Calculated properties

gamma2′-AuCd was studied in r²SCAN, where its unscreened plasma energy of free electrons equals 8.87 eV, its least unscreened plasma energy over polarisations equals 8.68 eV, its plasmonic quality −ε1/ε2 at 633 nm equals 1.3, its sunlight absorbed by an opaque piece equals 16 %, its daylight through a 10 nm film equals 23 % and its width of hyperbolic range equals 0.00 eV.